Simulation summary

HSE run on ScPt2In (space group P4/mmm) finished: bulk modulus K = 154 GPa